DFT (PBE) gives NbP [P-6m2, no. 187] (at the lattice parameters of MoP) a lowest q = 0 optical phonon frequency ν_opt (minus sign if imaginary) of 411.7 cm⁻¹.

GFN1-xTB (tight binding) predicts that ordered In0.5Ga0.5N [P3m1, no. 156] (at 6 GPa) has a lowest q = 0 optical phonon frequency ν_opt (minus sign if imaginary) of 74.99 cm⁻¹.

GFN1-xTB (tight binding) gives ordered Si0.5Ge0.5 [R3m, no. 160] (biaxial ε_∥ = +0.8%, (0001) plane) a lowest q = 0 optical phonon frequency ν_opt (minus sign if imaginary) of 72.59 cm⁻¹.

DFT (LDA) predicts that ordered Zn0.5Hg0.5Se [P-4m2, no. 115] has a lowest q = 0 optical phonon frequency ν_opt (minus sign if imaginary) of 37.78 cm⁻¹.